diamond cubic silicon, Pt_Si–Te_Si pair, charge +2, atom: Te with 3 Si at 2.57 to 2.59 Å and 1 Pt at 2.59 Å, part of the defect / PBEsol ΔSCF on r²SCAN geometries (remark: such values missed their lab check, which had only other elements; one k-point can split like atoms by about 0.3 eV) / Te 3d core-level binding energy shift relative to substitutional Te on the Si site in charge state +2: -0.49 eV